First-principles data

crystal  system  method  remark  total electron-impact ionization cross section at 50 eV [Å²]  total electron-impact ionization cross section at 70 eV [Å²]  total electron-impact ionization cross section at 100 eV [Å²]  total electron-impact ionization cross section at 200 eV [Å²]  total electron-impact ionization cross section at 500 eV [Å²]  total electron-impact ionization cross section at 1000 eV [Å²]
gaseous MgCp(NEt2)  name: (cyclopentadienyl)(diethylamido)magnesium  binary-encounter-Bethe (BEB) theory on Hartree-Fock orbitals with an ωB97M-V threshold  not checked against measurements  25.4  26.7  25.8  20.3  11.8  7.11